When an ordered monolayer of the phosphonic acid C12H11O3P (R-PO(OH)2 → RPO3H* + ½ H2, R = biphenyl-4-yl) on bare Al(111) substrate (packing density 4.84 molecules/nm², 2 per supercell) is calculated with BEEF-vdW on rev-vdW-DF2 geometries (remark: not checked against measurements), the work function of the surface without the monolayer is 4.29 eV.
When an ordered monolayer of the carboxylic acid C7H5F9O2 (R-COOH → RCOO* + ½ H2, R = 1H,1H,2H,2H-perfluorohexyl) on bare Mo(110) substrate (packing density 2.38 molecules/nm², 1 per supercell) is calculated with rev-vdW-DF2 (remark: not checked against measurements), the work function of the surface without the monolayer is 4.83 eV.
We ran BEEF-vdW on rev-vdW-DF2 geometries on an ordered monolayer of the thiol C7H8S (R-SH → RS* + ½ H2, R = benzyl) on bare Ag(111) substrate (packing density 3.97 molecules/nm², 2 per supercell) (remark: not checked against measurements) and found that its work function of the surface without the monolayer is 4.67 eV.
We ran optB88-vdW on rev-vdW-DF2 geometries on an ordered monolayer of the amine C12H27N (R-NH2 → RNH2*, R = dodecyl) on bare Rh(111) substrate (packing density 4.6 molecules/nm², 2 per supercell) (remark: not checked against measurements; noisy by about 0.05 eV) and found that its work function of the surface without the monolayer is 5.47 eV.
When an ordered monolayer of the carboxylic acid C7H6O2 (R-COOH → RCOO* + ½ H2, R = phenyl) on bare Ir(111) substrate (packing density 3.93 molecules/nm², 2 per supercell) is calculated with rev-vdW-DF2 (remark: not checked against measurements), the work function of the surface without the monolayer is 5.79 eV.
We ran BEEF-vdW on rev-vdW-DF2 geometries on an ordered monolayer of the sulfonic acid C6H6O3S (R-SO3H → RSO3* + H*, R = phenyl, H* on a surface anion) on bare RuO2(110) (5.1 molecules per nm², 2 per cell) (remark: not checked against measurements; r2SCAN+rVV10's magnetism here may be an artefact) and found that its work function of the surface without the monolayer is 5.78 eV.
When an ordered monolayer of the carboxylic acid C9H18O2 (R-COOH → RCOO* + ½ H2, R = octyl) on bare Cu(110) (3.72 molecules per nm², 1 per cell) is calculated with BEEF-vdW on rev-vdW-DF2 geometries (remark: not checked against measurements), the work function of the surface without the monolayer is 4.66 eV.
We ran optB88-vdW on rev-vdW-DF2 geometries on an ordered monolayer of the carboxylic acid C13H26O2 (R-COOH → RCOO* + ½ H2, R = dodecyl) on clean TiC(100) surface (packing density 3.57 molecules/nm², 1 per supercell) (remark: not checked against measurements; noisy by about 0.05 eV) and found that its work function of the surface without the monolayer is 4.71 eV.
We ran optB88-vdW on rev-vdW-DF2 geometries on an ordered monolayer of the phosphonic acid C12H24F3O3P (R-PO(OH)2 → RPO3H* + ½ H2, R = 12,12,12-trifluorododecyl) on bare Ta(110) substrate (packing density 4.35 molecules/nm², 1 per supercell) (remark: not checked against measurements; noisy by about 0.05 eV) and found that its work function of the surface without the monolayer is 4.99 eV.
When an ordered monolayer of the sulfonic acid C8H18O3S (R-SO3H → RSO3* + ½ H2, R = octyl) on bare Pt(111) substrate (packing density 5 molecules/nm², 1 per supercell) is calculated with r2SCAN+rVV10 on rev-vdW-DF2 geometries (remark: not checked against measurements), the work function of the surface without the monolayer is 5.84 eV.
We ran rev-vdW-DF2 on an ordered monolayer of the thiol C6HF5S (R-SH → RS* + ½ H2, R = pentafluorophenyl) on bare Ni(111) substrate (packing density 2.75 molecules/nm², 1 per supercell) (remark: not checked against measurements) and found that its work function of the surface without the monolayer is 5.36 eV.
When an ordered monolayer of the phosphonic acid C7H9O3P (R-PO(OH)2 → RPO3H* + ½ H2, R = benzyl) on clean TiN(100) surface (packing density 4.48 molecules/nm², 2 per supercell) is calculated with optB88-vdW on rev-vdW-DF2 geometries (remark: not checked against measurements; noisy by about 0.05 eV), the work function of the surface without the monolayer is 3.18 eV.
When an ordered monolayer of the phosphonic acid C8H19O3P (R-PO(OH)2 → RPO3* + H2, R = octyl) on clean RuAl(110) surface (packing density 3.19 molecules/nm², 2 per supercell) is calculated with r2SCAN+rVV10 on rev-vdW-DF2 geometries (remark: not checked against measurements; r2SCAN+rVV10's magnetism here may be an artefact), the work function of the surface without the monolayer is 4.82 eV.
We ran rev-vdW-DF2 on an ordered monolayer of the phosphonic acid C10H6F17O3P (R-PO(OH)2 → RPO3H* + ½ H2, R = 1H,1H,2H,2H-perfluorodecyl) on clean Ta-terminated θ-TaN(0001) (packing density 2.69 molecules/nm², 1 per supercell) (remark: not checked against measurements) and found that its work function of the surface without the monolayer is 5.29 eV.
We ran optB88-vdW on rev-vdW-DF2 geometries on an ordered monolayer of the phosphonic acid C6H2F5O3P (R-PO(OH)2 → RPO3H* + ½ H2, R = pentafluorophenyl) on bare Ru(0001) substrate (packing density 3.97 molecules/nm², 2 per supercell) (remark: not checked against measurements; noisy by about 0.05 eV) and found that its work function of the surface without the monolayer is 5.32 eV.
When an ordered monolayer of the thiol C12H26S (R-SH → RS* + ½ H2, R = dodecyl) on bare Ti(0001) substrate (packing density 3.85 molecules/nm², 2 per supercell) is calculated with BEEF-vdW on rev-vdW-DF2 geometries (remark: not checked against measurements; r2SCAN+rVV10's magnetism here may be an artefact), the work function of the surface without the monolayer is 4.53 eV.
When an ordered monolayer of the phosphonic acid C6H7O3P (R-PO(OH)2 → RPO3H* + ½ H2, R = phenyl) on clean NiAl(110) surface (packing density 4.33 molecules/nm², 2 per supercell) is calculated with optB88-vdW on rev-vdW-DF2 geometries (remark: not checked against measurements; noisy by about 0.05 eV), the work function of the surface without the monolayer is 4.87 eV.
We ran rev-vdW-DF2 on an ordered monolayer of the carboxylic acid C9H18O2 (R-COOH → RCOO* + ½ H2, R = octyl) on bare CoSi2(111), ending in a Si-Co-Si trilayer (5.47 molecules per nm², 2 per cell) (remark: not checked against measurements) and found that its work function of the surface without the monolayer is 5.31 eV.